Simulation summary

1. tetragonal O2 Sn1 (space group I$\bar{4}$2d), neutral tin vacancy defect (v$_{\mathrm{Sn}}$), supercell size: 24 atoms, chemical potential limit: O-rich: r²SCAN (remark: doubtful) defect formation energy 6.83 eV
2. monoclinic S1 Se1 W1 (space group Pm), neutral tungsten vacancy defect (v$_{\mathrm{W}}$) (site 2 of 4), 24-atom supercell, referenced to the pure elements: MACE-MPA-0 (machine-learned potential) (remark: doubtful: it includes the strain energy of another functional's geometry) defect formation energy 3.83 eV
3. rhombohedral Mg3 O4 Zn1 (space group R$\bar{3}$m), neutral hydrogen interstitial defect (H$_{\mathrm{i}}$), 32-atom supercell, referenced to the pure elements: MACE-MPA-0 (machine-learned potential) defect formation energy 2.09 eV
4. trigonal Au1 Ga1 Sb2 Te5 (space group P3m1), neutral gallium vacancy defect (v$_{\mathrm{Ga}}$), 36-atom supercell, referenced to the pure elements: PET-OMat-S (machine-learned potential) (remark: doubtful: it includes the strain energy of another functional's geometry) defect formation energy 0.77 eV
5. As1 P1 Si2, neutral arsenic on the phosphorus site (As$_{\mathrm{P}}$) (site 1 of 3) in a sheet, 36-atom supercell, referenced to the pure elements: GGA-PBE defect formation energy 0.16 eV
6. zinc blende ZnS (space group F$\bar{4}$3m), neutral sulfur vacancy defect (v$_{\mathrm{S}}$), supercell size: 32 atoms, chemical potential limit: S-rich: LDA defect formation energy 3.96 eV
7. rhombohedral Mo1 Rh3 Zr2 (space group R$\bar{3}$m), neutral zirconium vacancy defect (v$_{\mathrm{Zr}}$), 24-atom supercell, referenced to the pure elements: LDA (remark: doubtful: it includes the strain energy of another functional's geometry) defect formation energy 3.82 eV
8. monoclinic Ge1 Si5 Sn2 (space group Cm), neutral silicon on the tin site (Si$_{\mathrm{Sn}}$) (site 2 of 4), 48-atom supercell, referenced to the pure elements: GGA-PBEsol (remark: doubtful) defect formation energy -0.41 eV